Within r2SCAN, CsAgSe4 [P212121] is found to have a Frohlich mass (hole) of 1.9 m_e and a Frohlich mass (electron) of 1.1 m_e.
Within r2SCAN + SOC, mobile holes (h⁺) in Ruddlesden–Popper Sr3Ti2O7 [I4/mmm] is found to have a Seebeck coefficient at 900 K (doping 1e+18 per cm³) of 854 μV/K, a Seebeck coefficient at 900 K (doping 1e+19 per cm³) of 656 μV/K, a Seebeck coefficient at 900 K (doping 1e+20 per cm³) of 459 μV/K and a Seebeck coefficient at 900 K (doping 1e+21 per cm³) of 268 μV/K.